Calculated properties

Compound; System; Method; θ_max(Cl–Ti–Cp) [°]
gaseous TiCpCl3; name: trichloro(cyclopentadienyl)titanium; ωB97X-D3(BJ); 115